Relaxed structures from a DFT study of the etch step *AlCl + *OH + HF(g) → *AlCl-F + H2O(g) (HF turning OH into H2O) on chlorinated α-Al2O3(0001), with 5.1 terminal Cl and 5.1 bridging OH per nm²

They can include metastable forms, forms that only their symmetry keeps from distorting, and reference structures, such as a clean host or a free molecule. Many lattices were held, and may come from another functional. Learned potentials proposed many of the starting structures, and made any amorphous part.

A slab (56 Al, 14 Cl, 1 F, 13 H and 83 O atoms), relaxed in r2SCAN+rVV10 with the first 49 atoms held:
167
Lattice="12.5758 0 0 -6.2879 10.891 0 0 0 27.5" pbc="T T F"
Cl 7.958 1.451 6
Cl 3.473 2.996 6
Cl -1.035 4.543 6
Cl 7.07 6.114 6
Cl 2.557 7.667 6
Cl -1.926 9.218 6
Cl 6.163 10.778 6.001
H 1.761 1.189 7.833
H 9.84 2.75 7.829
H 5.354 4.301 7.833
H 0.86 5.86 7.831
H -3.632 7.416 7.831
H 4.453 8.972 7.831
H -0.038 10.528 7.832
Al 7.937 1.525 8.087
Al 3.446 3.079 8.087
Al -1.046 4.635 8.087
Al 7.04 6.192 8.087
Al 2.547 7.748 8.087
Al -1.944 9.303 8.087
Al 6.141 10.86 8.087
O 1.212 1.088 8.631
O 9.296 2.645 8.631
O 4.805 4.2 8.631
O 0.312 5.756 8.629
O -4.177 7.312 8.631
O 3.905 8.868 8.629
O -0.585 10.424 8.63
O 10.987 0.624 8.8
O 3.785 1.535 8.829
O 6.496 2.179 8.801
O -0.706 3.09 8.828
O 2.005 3.735 8.8
O 7.378 4.646 8.828
O -2.487 5.291 8.801
O 2.886 6.202 8.827
O 5.598 6.847 8.8
O -1.605 7.758 8.828
O 1.106 8.403 8.801
O 6.479 9.314 8.828
O -3.385 9.958 8.801
O 1.988 10.87 8.827
Al 5.338 1.126 9.641
Al 0.847 2.682 9.64
Al 8.931 4.238 9.641
Al 4.44 5.794 9.639
Al -0.051 7.35 9.64
Al -4.543 8.906 9.64
Al 3.542 10.462 9.64
Al 2.734 0.519 9.986
Al 10.82 2.077 9.983
Al 6.325 3.633 9.981
Al 1.834 5.188 9.983
Al -2.656 6.744 9.985
Al 5.43 8.299 9.984
Al 0.937 9.855 9.984
O 4.309 0.08 10.879
O 6.745 0.548 10.909
O 9.612 0.961 10.916
O -0.183 1.635 10.88
O 2.252 2.102 10.909
O 5.119 2.521 10.924
O 7.9 3.192 10.873
O 10.339 3.66 10.908
O 0.626 4.075 10.922
O 3.408 4.748 10.875
O 5.845 5.214 10.908
O 8.711 5.631 10.922
O -1.083 6.304 10.879
O 1.353 6.77 10.909
O 4.218 7.188 10.921
O 7.004 7.858 10.879
O -3.136 8.325 10.912
O -0.272 8.744 10.922
O 2.512 9.414 10.876
O 4.95 9.881 10.91
O -4.762 10.298 10.922
Al 12.565 0.003 11.737
Al 8.074 1.561 11.718
Al 3.575 3.116 11.734
Al -0.912 4.673 11.737
Al 7.171 6.226 11.734
Al 2.677 7.783 11.736
Al -1.81 9.339 11.74
Al 5.405 1.031 12.242
Al 0.913 2.584 12.242
Al 9.001 4.14 12.239
Al 4.502 5.705 12.234
Al 0.014 7.255 12.242
Al -4.472 8.809 12.243
Al 3.614 10.361 12.237
O 8.357 0.061 13.045
O 11.223 0.486 13.065
O 1.088 0.954 13.102
O 3.865 1.631 13.052
O 6.739 2.051 13.068
O 9.179 2.497 13.074
O -0.627 3.182 13.057
O 2.236 3.601 13.066
O 4.666 4.073 13.089
O 7.459 4.731 13.051
O -2.254 5.155 13.068
O 0.182 5.622 13.099
O 2.964 6.294 13.05
O 5.835 6.709 13.063
O 8.274 7.174 13.103
O -1.523 7.852 13.059
O 1.341 8.268 13.067
O 3.781 8.732 13.098
O 6.563 9.404 13.055
O -3.148 9.824 13.068
O -0.706 10.292 13.098
Al 2.666 0.513 14.01
Al 10.744 2.07 13.994
Al 6.222 3.636 13.973
Al 1.754 5.181 13.997
Al -2.73 6.736 14.006
Al 5.355 8.292 13.999
Al 0.86 9.848 14.003
Al 8.147 1.447 14.292
Al 3.642 3.02 14.333
Al -0.856 4.575 14.335
Al 7.242 6.132 14.329
Al 2.751 7.685 14.331
Al -1.742 9.254 14.338
Al -6.231 10.8 14.332
O 9.681 1.063 15.146
O 5.207 2.624 15.137
O 4.305 7.266 15.145
O 6.996 0.433 15.18
O 2.486 1.974 15.181
O -2.024 3.525 15.178
O 0.699 4.166 15.153
O 6.098 5.066 15.171
O 8.785 5.703 15.162
O 1.589 6.636 15.175
O -2.9 8.194 15.183
O -0.189 8.837 15.156
O 5.18 9.751 15.175
O -4.682 10.389 15.157
O -0.32 1.503 15.344
F 7.827 3.052 15.251
O 3.279 4.614 15.344
O -1.219 6.17 15.344
O 6.872 7.724 15.342
O 2.381 9.281 15.344
O -2.094 10.859 15.323
Al 5.568 1.107 15.913
Al 1.041 2.621 15.893
Al 9.104 4.158 15.913
Al 4.652 5.72 15.887
Al 0.145 7.287 15.889
Al -4.345 8.845 15.898
Al 3.736 10.405 15.886
H 2.741 4.51 16.15
H -1.76 6.061 16.147
H 6.334 7.615 16.149
H 1.84 9.173 16.148
H 11.72 1.393 16.152
H -2.599 10.751 16.151
Cl 5.352 1.005 17.985
Cl 0.997 2.687 17.977
Cl 9.06 4.16 17.985
Cl 4.617 5.814 17.969
Cl 0.119 7.339 17.974
Cl -4.402 8.879 17.982
Cl 3.715 10.477 17.97

A slab (56 Al, 14 Cl, 1 F, 15 H and 84 O atoms), relaxed in r2SCAN+rVV10 with the first 49 atoms held:
170
Lattice="12.5758 0 0 -6.2879 10.891 0 0 0 27.5" pbc="T T F"
Cl 7.958 1.451 6
Cl 3.473 2.996 6
Cl -1.035 4.543 6
Cl 7.07 6.114 6
Cl 2.557 7.667 6
Cl -1.926 9.218 6
Cl 6.163 10.778 6
H 1.761 1.189 7.833
H 9.84 2.75 7.829
H 5.354 4.301 7.833
H 0.86 5.86 7.831
H -3.632 7.416 7.831
H 4.453 8.972 7.831
H -0.038 10.528 7.832
Al 7.937 1.525 8.087
Al 3.446 3.079 8.087
Al -1.046 4.635 8.087
Al 7.04 6.192 8.087
Al 2.547 7.748 8.087
Al -1.944 9.303 8.087
Al 6.141 10.86 8.087
O 1.212 1.088 8.631
O 9.296 2.645 8.631
O 4.805 4.2 8.631
O 0.312 5.756 8.629
O -4.177 7.312 8.631
O 3.905 8.868 8.629
O -0.585 10.424 8.63
O 10.987 0.624 8.8
O 3.785 1.535 8.829
O 6.496 2.179 8.801
O -0.706 3.09 8.828
O 2.005 3.735 8.8
O 7.377 4.646 8.828
O -2.487 5.291 8.801
O 2.886 6.202 8.827
O 5.598 6.847 8.8
O -1.605 7.758 8.828
O 1.106 8.403 8.801
O 6.479 9.314 8.828
O -3.385 9.959 8.801
O 1.988 10.87 8.827
Al 5.338 1.126 9.641
Al 0.847 2.682 9.64
Al 8.931 4.238 9.641
Al 4.44 5.794 9.639
Al -0.051 7.349 9.64
Al -4.543 8.906 9.64
Al 3.542 10.462 9.64
Al 2.734 0.52 9.984
Al 10.818 2.076 9.984
Al 6.328 3.632 9.986
Al 1.836 5.187 9.983
Al -2.656 6.743 9.983
Al 5.428 8.3 9.983
Al 0.937 9.857 9.985
O 4.31 0.08 10.877
O 6.747 0.55 10.916
O 9.608 0.963 10.924
O -0.183 1.634 10.875
O 2.255 2.101 10.91
O 5.121 2.519 10.925
O 7.899 3.191 10.881
O 10.336 3.658 10.908
O 0.629 4.076 10.919
O 3.411 4.746 10.879
O 5.845 5.214 10.909
O 8.71 5.631 10.921
O -1.081 6.303 10.875
O 1.355 6.771 10.908
O 4.219 7.188 10.919
O 7.001 7.859 10.875
O -3.137 8.325 10.905
O -0.272 8.744 10.921
O 2.509 9.417 10.879
O 4.946 9.882 10.908
O -4.764 10.299 10.92
Al 12.56 0.003 11.733
Al 8.073 1.563 11.747
Al 3.581 3.114 11.736
Al -0.913 4.67 11.731
Al 7.171 6.228 11.732
Al 2.681 7.784 11.733
Al -1.813 9.339 11.728
Al 5.411 1.032 12.242
Al 0.917 2.586 12.236
Al 8.996 4.146 12.242
Al 4.508 5.694 12.24
Al 0.017 7.253 12.238
Al -4.478 8.809 12.235
Al 3.604 10.368 12.24
O -0.621 3.182 13.04
O 2.969 6.293 13.05
O 8.357 0.076 13.069
O 11.222 0.489 13.064
O 1.085 0.954 13.095
O 3.871 1.626 13.055
O 6.73 2.046 13.089
O 9.166 2.51 13.096
O 2.244 3.598 13.062
O 4.682 4.063 13.108
O 7.451 4.737 13.05
O -2.249 5.159 13.061
O 0.189 5.622 13.093
O 5.829 6.714 13.062
O 8.266 7.181 13.09
O -1.524 7.845 13.05
O 1.341 8.268 13.064
O 3.777 8.736 13.096
O 6.558 9.407 13.05
O -3.15 9.821 13.054
O -0.708 10.293 13.101
Al 2.658 0.51 13.986
Al 10.743 2.07 13.982
Al 6.257 3.629 14.019
Al 1.761 5.18 13.992
Al -2.738 6.734 13.999
Al 5.35 8.295 13.991
Al 0.864 9.85 14.003
Al 3.647 3.02 14.332
Al -0.838 4.578 14.323
Al 7.228 6.136 14.322
Al 2.745 7.686 14.326
Al -1.745 9.235 14.316
Al -6.235 10.801 14.33
Al 8.139 1.485 14.356
O -1.995 3.512 15.145
O 0.712 4.158 15.14
O 8.776 5.724 15.124
O 4.298 7.28 15.146
O -0.198 8.832 15.145
O -4.682 10.383 15.144
O 6.986 0.419 15.208
O 9.698 1.053 15.155
O 2.492 1.962 15.173
O 5.194 2.605 15.18
O 6.074 5.088 15.182
O 1.587 6.634 15.169
O -2.902 8.19 15.169
O 5.183 9.748 15.177
O -0.306 1.499 15.35
O 3.275 4.611 15.344
O 6.866 7.728 15.342
O 2.374 9.275 15.344
O -2.128 10.828 15.311
O 7.8 3.081 15.382
O -1.209 6.15 15.37
Al 5.512 1.04 15.867
Al 1.051 2.619 15.886
Al 9.17 4.205 15.882
Al 4.627 5.735 15.891
Al 0.142 7.285 15.887
Al -4.345 8.837 15.883
Al 3.735 10.393 15.883
H 11.703 1.404 16.137
H 2.724 4.51 16.143
H 6.314 7.626 16.139
H -2.677 10.721 16.111
H 7.252 3.034 16.21
H -1.71 5.97 16.198
H 1.849 9.145 16.157
F 6.745 3.327 17.737
Cl 9.626 4.608 17.893
Cl 5.265 0.864 17.982
Cl 1.081 2.737 17.971
Cl 4.526 5.834 17.976
Cl 0.211 7.433 17.969
Cl -4.345 8.924 17.969
Cl 3.678 10.443 17.972
H 6.207 2.619 18.085

A slab (56 Al, 14 Cl, 1 F, 15 H and 84 O atoms), relaxed in r2SCAN+rVV10 with the first 49 atoms held:
170
Lattice="12.5758 0 0 -6.2879 10.891 0 0 0 27.5" pbc="T T F"
Cl 7.958 1.451 6
Cl 3.473 2.996 6
Cl -1.035 4.543 6
Cl 7.07 6.114 6
Cl 2.557 7.667 6
Cl -1.926 9.218 6
Cl 6.163 10.778 6
H 1.761 1.189 7.833
H 9.84 2.75 7.829
H 5.354 4.301 7.833
H 0.86 5.86 7.831
H -3.632 7.416 7.831
H 4.453 8.972 7.831
H -0.038 10.528 7.832
Al 7.937 1.525 8.087
Al 3.446 3.079 8.087
Al -1.046 4.635 8.087
Al 7.04 6.192 8.087
Al 2.547 7.748 8.087
Al -1.944 9.303 8.087
Al 6.141 10.86 8.087
O 1.212 1.088 8.631
O 9.296 2.645 8.631
O 4.805 4.2 8.631
O 0.312 5.756 8.629
O -4.177 7.312 8.631
O 3.905 8.868 8.629
O -0.585 10.424 8.63
O 10.987 0.624 8.8
O 3.785 1.535 8.829
O 6.496 2.179 8.801
O -0.706 3.09 8.828
O 2.005 3.735 8.8
O 7.377 4.646 8.828
O -2.487 5.291 8.801
O 2.886 6.202 8.827
O 5.598 6.847 8.8
O -1.605 7.758 8.828
O 1.106 8.403 8.801
O 6.479 9.314 8.828
O -3.385 9.959 8.801
O 1.988 10.87 8.827
Al 5.338 1.126 9.641
Al 0.847 2.682 9.64
Al 8.931 4.238 9.641
Al 4.44 5.794 9.639
Al -0.051 7.349 9.64
Al -4.543 8.906 9.64
Al 3.542 10.462 9.64
Al 2.734 0.52 9.984
Al 10.819 2.077 9.983
Al 6.327 3.632 9.985
Al 1.837 5.186 9.985
Al -2.656 6.743 9.983
Al 5.428 8.3 9.983
Al 0.937 9.856 9.985
O 4.309 0.081 10.875
O 6.748 0.55 10.914
O 9.609 0.962 10.923
O -0.183 1.635 10.877
O 2.255 2.102 10.911
O 5.122 2.519 10.926
O 7.9 3.191 10.878
O 10.337 3.658 10.908
O 0.629 4.076 10.919
O 3.412 4.745 10.88
O 5.845 5.213 10.909
O 8.71 5.63 10.921
O -1.081 6.303 10.876
O 1.355 6.77 10.908
O 4.219 7.188 10.919
O 7 7.859 10.875
O -3.138 8.325 10.903
O -0.272 8.744 10.92
O 2.511 9.416 10.879
O 4.947 9.882 10.909
O -4.765 10.298 10.92
Al 12.561 0.004 11.735
Al 8.072 1.564 11.737
Al 3.582 3.112 11.742
Al -0.911 4.67 11.733
Al 7.171 6.228 11.731
Al 2.681 7.782 11.731
Al -1.814 9.34 11.727
Al 5.409 1.035 12.243
Al 0.92 2.585 12.239
Al 8.997 4.146 12.242
Al 4.509 5.689 12.241
Al 0.016 7.254 12.238
Al -4.479 8.81 12.235
Al 3.606 10.365 12.237
O -0.62 3.184 13.045
O 2.969 6.292 13.048
O -1.525 7.845 13.049
O 8.357 0.071 13.066
O 11.221 0.486 13.067
O 1.087 0.952 13.098
O 3.87 1.63 13.054
O 6.735 2.046 13.085
O 9.172 2.507 13.088
O 2.244 3.6 13.066
O 4.684 4.063 13.113
O 7.453 4.729 13.056
O -2.247 5.158 13.063
O 0.189 5.623 13.096
O 5.829 6.71 13.062
O 8.266 7.179 13.085
O 1.343 8.27 13.063
O 3.78 8.738 13.102
O 6.556 9.405 13.055
O -3.153 9.819 13.05
O -0.708 10.291 13.091
Al 2.664 0.508 13.999
Al 10.746 2.075 13.981
Al 6.255 3.624 14.038
Al 1.762 5.179 13.992
Al -2.738 6.739 13.994
Al 5.353 8.29 13.998
Al 0.854 9.854 14
Al 8.138 1.478 14.331
Al 3.652 3.018 14.34
Al -0.838 4.581 14.329
Al 7.23 6.134 14.317
Al 2.742 7.683 14.32
Al -1.748 9.241 14.315
Al -6.232 10.8 14.33
O 0.713 4.162 15.147
O 8.779 5.726 15.114
O 4.293 7.28 15.145
O -0.197 8.833 15.141
O 6.983 0.427 15.207
O 9.693 1.056 15.152
O 2.488 1.968 15.176
O 5.2 2.605 15.183
O -1.994 3.516 15.157
O 6.08 5.09 15.186
O 1.586 6.633 15.166
O -2.902 8.193 15.17
O 5.184 9.749 15.193
O -4.687 10.383 15.152
O -0.313 1.503 15.335
O 6.865 7.726 15.33
O -2.13 10.835 15.276
O 7.819 3.064 15.378
O 3.282 4.615 15.354
O -1.209 6.155 15.375
O 2.373 9.269 15.353
Al 5.51 1.046 15.907
Al 1.046 2.617 15.887
Al 9.166 4.215 15.883
Al 4.634 5.74 15.891
Al 0.143 7.288 15.885
Al -4.346 8.837 15.888
Al 3.724 10.392 15.853
H 11.704 1.415 16.127
H 2.726 4.513 16.148
H 6.344 7.603 16.145
H -2.621 10.73 16.114
H 7.461 2.762 16.239
H -1.725 5.991 16.196
H 1.828 9.14 16.153
F 7.933 1.949 17.771
Cl 5.08 0.822 17.949
H 8.524 1.22 17.91
Cl 9.537 4.661 17.902
Cl 0.997 2.683 17.973
Cl 4.622 5.875 17.975
Cl 0.253 7.46 17.965
Cl -4.426 8.849 17.974
Cl 3.603 10.531 17.972
